Al (space group Fm-3m), slip by 1/6[11-2] on the (111) plane
functional: r²SCAN
remark: not checked against measurements
γ_usf with in-plane atomic positions held fixed and relaxation along the plane normal: 218 mJ/m²
fractional slip displacement at the energy maximum, relaxed only along the plane normal: 0.62
theoretical shear strength from the maximum slope of the γ-surface slip path, with relaxation only perpendicular to the slip plane: 3.46 GPa
GSFE at full slip (normal relaxation only): 157 mJ/m²

N at O's lattice site in an m-HfO2(010) stack between TiN(001) electrodes, excess O 3.7 nm⁻², 2.1 Å from the outermost atomic plane of the electrode at interface 1, coordinated by 2 Hf and 1 Ti, 9.4×10¹³ cm⁻²
functional: HSE06
remark: one site in one model; not checked against measurements
formation energy with the electron reservoir at the electrode Fermi level and N2 and O2 molecules as the atomic reservoirs: 3.23 eV

In2O3 (Ia-3) with Al on 3.12% of the In sites (9.5×10²⁰ cm⁻³), periodic array of neutral dopants, site beside 6 O, at the undoped r2SCAN lattice, site symmetry -3, no spin-orbit coupling
functional: HSE06 on r2SCAN geometries
remark: not checked against measurements
calculated bandgap of the undoped material: 2.587 eV

InAs (space group F-43m) doped with 6.6×10²⁰ cm⁻³ Mg occupying 3.7% of the In sublattice, regular array of uncharged dopant atoms, r2SCAN+rVV10-optimized cell of the undoped host, spin-orbit effects omitted
functional: TASK on r2SCAN geometries
remark: the same calculation in HSE06 missed its lab check
increase in the optical gap ΔE_g,opt (undoped host, rigid bands, equal hole density): 0.403 eV
optical m* (undoped host, RBA, same hole density p): 0.464 m_e
rigid-band unscreened plasma energy of the pristine host at equal hole density: 1.40 eV

alpha-quartz SiO2, Pb_Si, μ_i = μ_i(pure element) for every species
functional: HSE06
remark: not checked against measurements
formation energy (E_F = E_g/2): 8.20 eV
q minimizing the formation energy E_f(q) at E_F = E_g/2 above the VBM: 0.00 e
charge-state +1 formation energy (E_F at the VB maximum): 8.03 eV
charge-state 0 formation energy (E_F at the VB maximum): 8.20 eV
charge-state -1 formation energy (E_F at the VB maximum): 12.93 eV
charge-state -2 formation energy (E_F at the VB maximum): 17.78 eV

ZnInGaO4 (space group R3m), Si_Ga
functional: r2SCAN with HSE06 band edges + a hydrogenic model with r2SCAN's band mass
remark: the host's gap may be too narrow; this method missed its lab check
(0/+) CTL above the VBM: 3.00 eV
(0/+) CTL below the CBM: 0.03 eV

regular In–O bond near the interface between amorphous InGaZnO4 and amorphous Al2O3 on top of it, 2.0 Å into the amorphous InGaZnO4 from interface 1, total charge 0, reaction: among the atoms of In-O + HF, a step that breaks In-O, In-O, In-O, In-O, Zn-O, O-Al and O-H and forms In-O, In-O, In-F, In-O, O-Al, O-Al and O-H
functional: r²SCAN
remark: one path at one site in one model; a more direct path may be much lower; only H's modes are counted; not checked against measurements
ΔE_ZPE‡ (forward, H): -0.065 eV
ΔZPE of the forward barrier for D: -0.046 eV
zero-point energy correction to the reverse barrier for hydrogen: -0.064 eV
ΔZPE of the reverse barrier with deuterium: -0.045 eV
zero-point energy contribution to ΔE of reaction, with hydrogen: -0.001 eV
zero-point energy correction to the reaction energy, with deuterium: 0.000 eV

ZrSi (space group Cmcm), single Si self-diffusion hop by the vacancy mechanism, jump vector (0, 0, -1) in fractional coordinates, jump length 3.76 Å
functional: PBEsol + a wind-force scattering model
remark: the same calculation in r2SCAN missed its lab check; its sign is often wrong in transition metals
electron-wind parameter K = ρZ_wind for I ∥ jump vector, counted negative when the wind drives the atom along the electron flow: 192 micro-ohm cm

C (space group Fd-3m), Mg_C, charge 0, spin 1, about C3v symmetry, nucleus: C with 4 C at 1.49 to 1.56 Å, 1.49 Å from the atom with the most spin, mean of 6 alike
functional: r2SCAN on HSE06 geometries
remark: in a test radical the isotropic part was over 25% off the all-electron value
carbon-13 contact hyperfine coupling: -6.41 MHz
dipolar part of the ¹³C hyperfine interaction, (A∥ − A_iso)/2: 1.27 MHz

carbon-bridged OSG (SiCOH) with bridging CH2:O = 1:3 (model Si32C16O48H32), reaction Si-O + H2 → Si-H + H-O of one molecule with one Si-O bond, at a typical Si–O–Si linkage of 128°, breaking bond 1.63 Å, target Si bonded to 4 O, leaving O to 2 Si
functional: r2SCAN+rVV10
remark: not checked against measurements; the glass is a bond-switching model
insertion energy of the intact molecule from the gas phase to a site beside the bond in the empty glass: -0.09 eV

GaN (space group P63mc), B4 structure, fully relaxed (pure) shear in the (11-20)[0001] system
functional: r²SCAN
shear stress based on instantaneous area at a shear strain γ of 21%: 19.5 GPa
shear stress based on instantaneous area at a shear strain γ of 24.5%: 22.3 GPa
shear stress based on instantaneous area at a shear strain γ of 28%: 24.9 GPa
shear stress based on instantaneous area at a shear strain γ of 31.5%: 27.1 GPa

amorphous phase of In-Ga-Zn-O with 3:1:1 cation stoichiometry, O atom (bonded to 4 In at 2.02 to 2.54 Å), defect-free, melt-quenched sample 3
functional: r²SCAN
remark: such values missed their lab check; a learned potential made the glass
C_Q (e²qQ/h) of ¹⁷O: 3.82 MHz
η_Q: 0.75

face-centered cubic Ir, N_i, ground-state configuration along the migration path
functional: PBEsol
remark: this method missed its lab check
Ω_rel: 10.2 Å3

gas-phase reaction GeMe3(NH2) → GeMe2(NH2) + Me
functional: a collision-limit estimate on ωB97M-V//PBE0-D3(BJ)
remark: not checked against measurements
upper limit of log10 k∞ (k∞ in s⁻¹) at 200 °C: -17.6
upper limit of log10 k∞ (k∞ in s⁻¹) at 300 °C: -11.4
upper limit of log10 k∞ (k∞ in s⁻¹) at 400 °C: -7.0

amorphous phase of In-Ga-Zn-O with 5:1:6 cation stoichiometry, Zn atom (neighbours O at 1.98, 2.02 and 2.05 Å; H at 1.89 Å; nearest metal Zn at 2.82 Å; 1.89 Å from the defect) at an O vacancy holding two H (charge +1; as two H on metals; the missing O was bonded to 4 Zn; nearest metals Zn at 1.8 Å, Zn at 1.9 Å, Zn at 1.9 Å, Zn at 2.1 Å and Ga at 3.5 Å)
functional: LAK on r2SCAN geometries
remark: a learned potential made the glass; the structure isn't a minimum in HSE06; this form is never the stable one in HSE06
s-like net spin within the atom's PAW radius: -0.002 electrons
p-orbital spin population in the atom's PAW sphere: 0.009 electrons
d spin density integrated over the atom's PAW sphere: 0.017 electrons

transition state of the gas-phase ligand exchange Ru(Me-amd)2(CO)2 + Si2H6 → RuH(Me-amd)(CO)2 + CH3NC(CH3)N(CH3)SiH2SiH3, singlet path, step 2 of 2; Me-amd: N,N'-dimethylacetamidinate
functional: ωB97X-D3(BJ)
magnitude of the imaginary vibrational frequency: 77 cm^-1
Ru–Si distance for the extra bond between the two reactants: 2.61 Å
Mayer bond order of the additional Ru–Si bond between the two reactants: 0.35
q_Hirshfeld (first reactant fragment): 0.14 e